Simulation summary

Task: estimate the DFT (PBEsol) result for monoclinic ZrWO4 (space group Pc, #7).
Answer: electronic density of states near the Fermi level (within about 0.4 eV) 0.372 states/eV per atom

Task: estimate the WC result for trigonal Si6O (space group P-31c, #163).
Answer: electronic density of states near the Fermi level (within about 0.4 eV) 0.343 states/eV per atom

Q: What does DFT (PBEsol) give for MnFePtNi (space group Pmmm)?
A: The electronic density of states near the Fermi level (within about 0.4 eV) is 0.914 states/eV per atom and the largest local spin magnetic moment μ_spin is 3.099 μ_B.

Q: What does GFN1-xTB (tight binding) give for W3VS8 (space group Imm2)?
A: The electronic density of states near the Fermi level (within about 0.4 eV) is 0.382 states/eV per atom.